Calculated properties

monoclinic HfO2 (P21/c), Re on Hf's site, charge +2, spin 1/2, about C1 symmetry, nucleus: Hf with 7 O at 2.03 to 2.24 Å, 3.43 Å from the atom with the most spin by PBEsol on HSE06 geometries (remark: hardly checked against measurements for such a metal; the isotropic part lacks core polarization) → A_iso(¹⁷⁷Hf) 27.3 MHz, dipolar ¹⁷⁷Hf hyperfine coupling constant T (A∥ = a_iso + 2T) 1.90 MHz